Calculated properties

| Formula | Space group | Case | Theory | Remark | Result |
|---|---|---|---|---|---|
| gallium(III) arsenide | - | Ta replacing Ga ($\mathrm{Ta_{Ga}}$), net spin 1 μB at charge +1 and 2 μB at charge 0 | HISS | - | configuration coordinate displacement ΔQ for the +1/0 transition 1.33 amu^½ Å; maximum atomic displacement between charge states +1 and 0 0.04 angstrom |
| 4H-carborundum | P6$_{3}$mc | Si-on-C antisite complexed with Mg replacing Si ($\mathrm{Si_{C}}$–$\mathrm{Mg_{Si}}$), on the hexagonal site of Si and the quasi-cubic site of C, net spin 2 μB at charge +2 and 1 μB at charge +1, in a metastable form at charge +2 | HISS | it has rearranged away from the named sites; one charge is never the lowest (negative U) | configuration coordinate displacement ΔQ for the +2/+1 transition 2.54 amu^½ Å; maximum atomic displacement between charge states +2 and +1 0.35 angstrom |